Q: What does r2SCAN+rVV10 give for Ag₂ThF₆ [No. 189]?
A: The net moment is 0.0 μB per atom.

Q: What does r²SCAN give for Ba₂LuTaO₆ [No. 14]?
A: The net moment is 0.0 μB per atom.

Task: estimate the r²SCAN result for Tl₂Hf(BO₃)₂ [No. 166].
Answer: electronic permittivity by r2SCAN 4.14

Q: What does GGA-PBE give for RbIr₂O₆ [No. 227]?
A: The density is 7.14 g/cm³, the cohesive energy is 4.73 eV/atom and the states at Fermi level is 0.81 per eV per atom.

Q: What does r²SCAN give for Gd₄C₂H₂Se [No. 194]?
A: The density is 7.74 g/cm³, the energy above competing phases is 24 meV/atom and the cohesive energy is 5.16 eV/atom.

Q: What does r²SCAN give for SrMgNiH₄ [No. 198]?
A: The electronic permittivity by r2SCAN is 6.36.

Q: What does r2SCAN+rVV10 give for CsNbMo₂S₆ [No. 38]?
A: The density is 4.19 g/cm³, the energy above competing phases is 56 meV/atom and the cohesive energy is 5.01 eV/atom.

Q: What does r²SCAN give for PtSnF₆ [No. 148]?
A: The calculated least direct gap is 2.02 eV.